At the RPBE//r²SCAN+rVV10 level, the etch step *MoOF3 + *F → MoOF4(g) (the Mo is an adatom, and takes F from the terrace) on Mo(110) with 3.6 F per nm² on its terrace (1.12 nm² cell) (remark: not checked against measurements; other bonds change too) shows a net reaction energy after product desorption of 2.44 eV, a surface reaction energy before product desorption of 0.29 eV, a desorption energy of the volatile product of 2.15 eV and an E<sub>des</sub> (from the most stable adsorbed form found) of 2.03 eV.

According to r²SCAN-D4//ωB97X-D3(BJ), the CF<sub>2</sub>C + CF dissociation channel of the isolated C<sub>3</sub>F<sub>3</sub> molecule (parent molecule: trifluoropropargyl radical) (remark: not checked against measurements) has a bond strength (BDE, 0 K) of 5.86 eV.

According to r²SCAN + dilute-defect thermodynamics, V<sub>Al</sub> in zirconium trialuminide (I4/mmm, no. 139) (Wyckoff position 4c (Al), D0_23 phase) (remark: not checked against measurements) has an effective energy of formation of the defect at low temperature, stoichiometric crystal of 1.74 eV.

According to ωB97M(2)//PBE0-D3(BJ), the gas-phase reaction CH3C(CH3)2CH3 → CH3C(CH3)CH3 + CH3 has a heat of reaction, ΔH, at 298 K of 372.4 kJ/mol.

At the HSE06 on r²SCAN geometries level, a Zn atom (neighbours O at 1.97, 1.98, 2.01 and 2.02 Å; nearest metal Zn at 2.89 Å; 5.1 Å from the defect) at an O vacancy holding one H (charge 0; as H on metal; the missing O was bonded to 2 Ga and 1 Zn; nearest metals Ga at 1.9 Å, Zn at 2.5 Å, Ga at 2.7 Å, Zn at 3.1 Å and Zn at 3.2 Å) in a-In–Ga–Zn–O with cation ratio In:Ga:Zn = 1:1:2 (remark: not checked against measurements; a learned potential made the glass; the isotropic part lacks core polarization; this form is never the stable one in HSE06) shows an isotropic part of the ⁶⁷Zn hyperfine interaction of 18.5 MHz, a ⁶⁷Zn hyperfine tensor eigenvalue closest to zero of 17.5 MHz, an intermediate-magnitude principal value of the ⁶⁷Zn hyperfine tensor of 17.7 MHz and a ⁶⁷Zn hyperfine principal value (largest in magnitude) of 20.1 MHz.

According to B2GP-PLYP-D3(BJ)//ωB97X-D3(BJ), gaseous SnClBr2 (name: dibromochlorotin) (remark: not checked against measurements) has a VIE of 9.18 eV, an adiabatic ionisation potential (AIP) of 8.37 eV, an EA_vert of 3.32 eV, an electron affinity E(optimized neutral) − E(optimized anion) of 4.07 eV and a vertical detachment energy (VDE) of the anion of 4.46 eV.

At the r²SCAN+rVV10 with PBEsol's Born charges and ε∞ level, perovskite-type YAlO<sub>3</sub> (orthorhombic Pnma, pseudocubic axes a ≤ b ≤ c, single domain at 0 K, cell clamped at its zero-stress geometry) shows a static relative permittivity along the a axis of 16.4, a static dielectric constant along b of 16.8 and a static k value in the c direction of 16.8.

According to r²SCAN+rVV10, a neutral In atom on Al's site in H-covered AlN(0001) (H on three top atoms in four, 1.00 nm² cell) (remark: includes a rearrangement of the surface; its k-points omit Γ, so the gap may be too wide) has a calculated gap of the thin slab with its surface states (with In in the third atomic layer) of 3.82 eV and a calculated gap of the thin slab with its surface states (with In in the fifth atomic layer) of 3.78 eV.

According to TASK on r²SCAN+rVV10 geometries, 2H-MoSe2 (P63/mmc) with P on 1.56% of the Se sites (5.0×10²⁰ cm⁻³) (bulk layered crystal, periodic array of neutral dopants, at the undoped r2SCAN+rVV10 lattice, no spin-orbit coupling) (remark: the same calculation in HSE06 missed its lab check; the mass is rough, as the band is strongly mixed; the sampled k-points may miss some valleys) has a hole optical effective mass of 1.13 m0 and an intraband plasma frequency of 0.783 eV.

According to transition-state theory on r²SCAN+rVV10 (no better than guessing on published processes), the initial uptake of tricarbonyl(trimethylenemethane)ruthenium after the inhibitor butanal (100 Pa; a full layer wherever it stays) on bare Mo(110) versus amorphous SiO2 with 4.1 OH per nm² (precursor at 10 Pa) (remark: this method missed its lab check on sticking probabilities; first steps on ideal surfaces, not a film's selectivity; one patch of a glass that a learned potential made; the limits are for a further step that takes 1 s or no time; the reference surface relaxed to a lower form; the slab has a lower form; this approach missed its lab check on selectivity; uptake on Mo(110) may be too high) has a lower limit of log10 of the uptake-rate ratio Mo(110)/SiO<sub>2</sub> at 250 °C of -25.4, a lower limit of log10 of the uptake-rate ratio Mo(110)/SiO<sub>2</sub> at 350 °C of -21.5, an upper limit of log10 of the uptake rate on Mo(110) over that on SiO<sub>2</sub> at 250 °C of -23.9 and an upper limit of log10 of the uptake rate on Mo(110) over that on SiO<sub>2</sub> at 350 °C of -18.2.

According to rev-vdW-DF2//r²SCAN+rVV10, the reaction As (adatom) + P (top layer) → As (top layer) + P (adatom) (incorporation of an adatom) on clean (110)-oriented InP surface (slab area 1.47 nm² per cell) (remark: not checked against measurements) has an incorporation energy (negative if favourable) of 0.04 eV.

At the r²SCAN on r²SCAN+rVV10 geometries level, a Cl atom (in Cl3MoO; bonded to Mo, and to 2 W of the surface) of the adsorbed product of the step MoOCl4 → MoOCl3* + Cl* on bare W(110) (coverage 0.88 per nm²) (remark: not fully relaxed in its magnetic state; the product may have lower forms) shows a net Bader charge of the chlorine atom in the ground state of -0.62 e, a Bader charge of Cl with the core hole (hole charge included) of -0.08 e and an increase in the adsorbate's Bader electron population with the core hole (an overestimate of the charge transfer) of 0.61.